DFT results

- rhombohedral GaInN2 (space group R3m, rhombohedral), neutral N vacancy (VN) (next to 3 Ga and 1 In), supercell size: 28 atoms: DFT (PBEsol) mean outward NN displacement Δr around the defect 0.053 Å, largest displacement magnitude among host-lattice atoms 0.334 Å
- tetragonal SnLiKN2 (space group P-4m2, tetragonal), Ga-on-Sn substitution (GaSn), 1 out of 6: DFT (PBEsol) unit-cell edge length a 3.672 Å, lattice constant c 6.197 Å, average nearest-neighbor distance at the 4-coordinate dopant site 2.006 Å, change in cell volume per atom -1.665 %
- rhombohedral Al3In2As4Sb (space group R3m, rhombohedral): DFT (PBE) (remark: without LO-TO splitting) ω_max(Γ) 359 1/cm
- rhombohedral Al3AuHf2 (space group R-3m, rhombohedral), neutral Al vacancy (VAl), 24 atoms per supercell, pure elements as reference: DFT-LDA defect formation enthalpy ΔHf 2.46 eV
- CuPt-ordered InGaSb2 (space group R3m), (11-20) surface, 6.8 Å film: r2SCAN meta-GGA ⟨dNN⟩ 2.700 Å, geometric slab thickness excluding atomic radii 5.191 Å, shortest interatomic contact 2.641 Å
- orthorhombic TiGeSi (space group Fdd2, orthorhombic), (100)-oriented surface, t_film = 6.1 Å: BLYP work function 3.74 eV
- Hf3ZrO8 (space group I-42m), neutral Zr-on-Hf antisite (site 2 of 2), 48-atom cell, from the pure elements: r2SCAN meta-GGA (remark: doubtful) defect formation enthalpy ΔHf 0.10 eV
- orthorhombic PdPtSi2 (space group Pmn2_1, orthorhombic): r2SCAN meta-GGA D(E) averaged from about 0.2 eV below to about 0.2 eV above EF 0.252 states/eV per atom
- tetragonal In2AsN (space group P-4m2, tetragonal): SCAN (remark: doubtful: it includes the strain energy of another functional's geometry) E_mix (ref. InAs and InN, both F-43m) 213.0 meV atom⁻¹
- In4Al2As3Sb3 (space group P1), neutral Sb-on-Al antisite (next to 3 As and 1 Sb), 24-atom cell, from the pure elements: DFT (PBE) defect formation enthalpy ΔHf 1.47 eV
- zinc-blende tin carbide (space group F-43m, cubic), (110)-oriented surface, slab thickness 7.1 Å, H-passivated: DFT (PBEsol) EA 2.47 eV
- cubic AlCuRu (space group F-43m, cubic): r2SCAN meta-GGA atomic volume 14.9 Å³/atom